[PW91] dhcp Al [P63/mmc]: DOS near E_F (about ±0.2 eV) = 0.414 states/eV per atom
[GGA-PBEsol] Pd₂Ni₂SeSTe₂ [#156]: DOS near E_F (about ±0.2 eV) = 0.588 states/eV per atom
[r2SCAN meta-GGA] Cd₃PAs [#67]: DOS near E_F (about ±0.2 eV) = 0.101 states/eV per atom
[GGA-PBEsol] Ti₂TaAl₃ [#47], +3% biaxial (100) strain at constant perpendicular cell length: DOS near E_F (about ±0.2 eV) = 0.703 states/eV per atom, energy difference ΔE with respect to the unstrained lattice = 26.29 meV atom⁻¹, mean in-plane stress (negative in compression) = 8.449 GPa
[SCAN] Mn₂Ag₄GaSn [#166]: DOS near E_F (about ±0.2 eV) = 0.278 states/eV per atom, spin polarization ratio near the Fermi energy = -18.72 %, largest local magnetic moment (spin contribution) = 4.118 μ_B
[DFT-LDA] Ga₂SSe₂ [#156], under an applied pressure of 3 GPa: DOS near E_F (about ±0.2 eV) = 0.302 states/eV per atom
[r2SCAN meta-GGA] 1T-TiSe₂: DOS near E_F (about ±0.2 eV) = 0.229 states/eV per atom, mean magnitude of the group velocity on the Fermi surface = 3.237 10⁵ m/s
[WC] TiCu [P-6m2]: DOS near E_F (about ±0.2 eV) = 1.193 states/eV per atom, mean magnitude of the group velocity on the Fermi surface = 2.726 10⁵ m/s
[DFT-LDA] GaSb₂P₂As [#156], lattice parameters set to GaAl₂P₂As values: DOS near E_F (about ±0.2 eV) = 0.349 states/eV per atom
[DFT-LDA] MgAg₃ [#221], lattice parameters set to MgPd₃ values: DOS near E_F (about ±0.2 eV) = 0.255 states/eV per atom, mean magnitude of the group velocity on the Fermi surface = 12.03 10⁵ m/s
[GGA-PBEsol] NiPd [#166], under an applied pressure of 3 GPa: DOS near E_F (about ±0.2 eV) = 1.557 states/eV per atom, mean magnitude of the group velocity on the Fermi surface = 2.982 10⁵ m/s, spin polarization ratio near the Fermi energy = -75.74 %, largest local magnetic moment (spin contribution) = 0.840 μ_B
[r²SCAN+rVV10] TaP [#187], -0.75% (112̄0) biaxial strain: DOS near E_F (about ±0.2 eV) = 0.143 states/eV per atom
[GGA-PBE] CdAg₂Sn [#225]: DOS near E_F (about ±0.2 eV) = 0.313 states/eV per atom, mean magnitude of the group velocity on the Fermi surface = 11.46 10⁵ m/s
[GGA-PBEsol] NiAs-type CrSb [#194], under an applied pressure of 10 GPa: DOS near E_F (about ±0.2 eV) = 0.594 states/eV per atom, spin polarization ratio near the Fermi energy = 19.70 %, largest local magnetic moment (spin contribution) = 2.279 μ_B [experiment: CrSb (hexagonal, P63/mmc) at ambient pressure: ordered moment 2.7 μB (for Cr, neutron diffraction)]
[DFT-LDA] Heusler LiAg2In [Fm-3m], -1% uniaxial strain along [111]: DOS near E_F (about ±0.2 eV) = 0.279 states/eV per atom, mean magnitude of the group velocity on the Fermi surface = 12.38 10⁵ m/s
[revPBE] WVN₂ [#44]: DOS near E_F (about ±0.2 eV) = 0.498 states/eV per atom, mean magnitude of the group velocity on the Fermi surface = 4.030 10⁵ m/s
[GGA-PBEsol] Ba₂TiTaO₆ [#123], +2.4% strain along the [001] axis, no transverse cell relaxation: DOS near E_F (about ±0.2 eV) = 0.232 states/eV per atom, energy difference ΔE with respect to the unstrained lattice = 6.442 meV atom⁻¹, stress along the uniaxial loading direction (positive for tension) = 6.660 GPa
[r2SCAN meta-GGA] ZrTiN₂ [#187], -1.5% (0001) biaxial strain: DOS near E_F (about ±0.2 eV) = 0.297 states/eV per atom, mean magnitude of the group velocity on the Fermi surface = 4.256 10⁵ m/s, energy difference ΔE with respect to the unstrained lattice = 9.991 meV atom⁻¹, mean in-plane stress (negative in compression) = -9.466 GPa
[r2SCAN meta-GGA] theta-Ni₂Si, under an applied pressure of 6 GPa: DOS near E_F (about ±0.2 eV) = 0.522 states/eV per atom
[GGA-PBEsol] TiTaN₂ [#123]: DOS near E_F (about ±0.2 eV) = 0.444 states/eV per atom
[DFT-LDA] Ir₂Ni [#164]: DOS near E_F (about ±0.2 eV) = 1.276 states/eV per atom, mean magnitude of the group velocity on the Fermi surface = 3.991 10⁵ m/s
[GGA-PBEsol] CuIn [#74]: DOS near E_F (about ±0.2 eV) = 0.277 states/eV per atom, mean magnitude of the group velocity on the Fermi surface = 10.77 10⁵ m/s
[rev-vdW-DF2] Pd₂GeSi [#26], +1.5% (001) biaxial strain: DOS near E_F (about ±0.2 eV) = 0.259 states/eV per atom
[GGA-PBEsol] Mn₂Co₃Ni₃ [#25], shear strain of +4.5% between the [100] and [001] directions: DOS near E_F (about ±0.2 eV) = 1.435 states/eV per atom, spin polarization ratio near the Fermi energy = 46.04 %, largest local magnetic moment (spin contribution) = 2.435 μ_B, energy difference ΔE with respect to the unstrained lattice = 11.62 meV atom⁻¹, shear stress = 7.936 GPa
[GGA-PBE] TaTiRe₂ [#10], -0.5% (001) biaxial strain: DOS near E_F (about ±0.2 eV) = 0.512 states/eV per atom, energy difference ΔE with respect to the unstrained lattice = 1.002 meV atom⁻¹, mean in-plane stress (negative in compression) = -1.985 GPa
[GGA-PBEsol] Ni3Pd [Cmmm]: DOS near E_F (about ±0.2 eV) = 1.532 states/eV per atom, mean magnitude of the group velocity on the Fermi surface = 2.702 10⁵ m/s, spin polarization ratio near the Fermi energy = -67.55 %, largest local magnetic moment (spin contribution) = 0.708 μ_B
[GGA-PBE] TaTi4C5 [I4/mmm], +0.8% biaxial strain in the (100) plane: DOS near E_F (about ±0.2 eV) = 0.225 states/eV per atom, energy difference ΔE with respect to the unstrained lattice = 2.290 meV atom⁻¹, mean in-plane stress (negative in compression) = 4.447 GPa
[r²SCAN+rVV10] HfZrN2 [C2/m], +3.6% shear strain between [100] and [010]: DOS near E_F (about ±0.2 eV) = 0.232 states/eV per atom
[MS2] SnCdS₂ [#99] (remark: doubtful): DOS near E_F (about ±0.2 eV) = 0.087 states/eV per atom
[DFT-LDA] TiMo [#65], +3% strain along the [001] axis, no transverse cell relaxation: DOS near E_F (about ±0.2 eV) = 1.218 states/eV per atom, mean magnitude of the group velocity on the Fermi surface = 4.452 10⁵ m/s, energy difference ΔE with respect to the unstrained lattice = 10.56 meV atom⁻¹, stress along the uniaxial loading direction (positive for tension) = 7.747 GPa
[SCAN] niccolite (NiAs): DOS near E_F (about ±0.2 eV) = 0.529 states/eV per atom, mean magnitude of the group velocity on the Fermi surface = 5.831 10⁵ m/s
[PBE+D3(BJ)] VSn₂S₆ [#164]: DOS near E_F (about ±0.2 eV) = 0.293 states/eV per atom, spin polarization ratio near the Fermi energy = 85.78 %, largest local magnetic moment (spin contribution) = 1.082 μ_B